{"compound": "TaMoSe2S2", "space_group": "No. 187", "system": "Sb_Ta, 25% Sb", "method": "PBE+D3(BJ)", "remark": "doubtful: the average over energy may be far from the value at the Fermi level itself, and can even change the other way", "N(E) within ~0.4 eV of EF [states/eV per atom]": 0.306}
{"compound": "SnSi3O8", "space_group": "Immm", "system": "Ag substituting for Si (6-fold site), 1 in 12", "method": "PBE", "energy of substitution [eV]": 9.4}
{"compound": "mohite (SnCu2S3)", "system": "(010)-oriented surface, 11.3 Å film", "method": "PBE", "CBM depth below vacuum [eV]": 4.7}
{"compound": "MoNbN2", "space_group": "No. 187", "method": "PBEsol", "second-order elastic constant C13 [GPa]": 213.4, "second-order elastic constant C33 [GPa]": 641.9, "second-order elastic constant C44 [GPa]": 115.0}
{"compound": "R-Nb2O5", "space_group": "C2/m", "system": "(100) surface, 19.3 Å film", "method": "MACE-MPA-0 (machine-learned potential)", "specific surface energy [J m-2]": 0.7}
{"compound": "AlFeLa2O6", "space_group": "No. 148", "system": "v_Al×, 40-atom cell", "method": "PBE", "remark": "not the ground state", "total spin moment per cell [Bohr magnetons]": 17}
{"compound": "FeSb2", "space_group": "No. 58", "system": "(010)-oriented surface, 13.0 Å film", "method": "PBE", "specific surface energy [J m-2]": 0.9}
{"compound": "ordered SnS0.25Se0.5Te0.25", "space_group": "No. 6", "method": "rev-vdW-DF2", "average interlayer spacing [Å]": 11.67}
{"compound": "Fe3W2MoGe2", "space_group": "No. 47", "method": "rSCAN", "remark": "doubtful: it includes the strain energy of another functional's geometry", "formation energy [eV/atom]": 0.2}
{"compound": "CuAg3Br4", "space_group": "P-43m", "method": "PBEsol", "hole effective mass (harmonic mean over directions) [m₀]": 0.444, "G_Hill [GPa]": 5.18, "Hill Young's modulus EH [GPa]": 14.90, "frequency of the highest optical mode at Γ in the computed cell [cm^-1]": 157.4, "ΔE_mix vs. F-43m AgBr and F-43m CuBr [meV atom⁻¹]": 2.439, "VRH Poisson's ratio": 0.439}
{"compound": "SnTiS4", "space_group": "No. 74", "method": "LDA", "cell volume per atom [Å3/atom]": 20}
{"compound": "Mo2WTaSe8", "space_group": "No. 187", "system": "H_i×, 36-atom cell", "method": "PBE+D3(BJ)", "max. displacement of host atoms [Å]": 0.099}
{"compound": "SnGe2O6", "space_group": "No. 15", "system": "(001)-oriented surface, 8.0 Å film", "method": "PBEsol", "ionization potential (IP) [eV]": 7.1}
{"compound": "In3P2Sb", "space_group": "No. 119", "system": "(100)-oriented surface, 6.6 Å film", "method": "PBEsol", "CBM depth below vacuum [eV]": 4.5}
{"compound": "hcp Ru", "space_group": "No. 194", "system": "(11-20)-oriented surface, 5.4 Å film", "method": "PBE", "nearest-neighbor distance averaged over all atoms [Å]": 2.543, "z_max − z_min of the slab's atomic positions [Å]": 3.816, "minimum interatomic distance [Å]": 2.523}
{"compound": "NiPbI4", "space_group": "No. 12", "system": "2D form, 2 layers", "method": "rev-vdW-DF2", "magnetization M [μB per atom]": 0.3}